Calculated properties

According to HSE, ordered Si0.5Ge0.3Sn0.2 (Cm, #8) has a computed band gap Eg of 0.62 eV.

According to GGA-PBEsol, CaMgIn (Pnma) has a computed band gap Eg of 0.00 eV.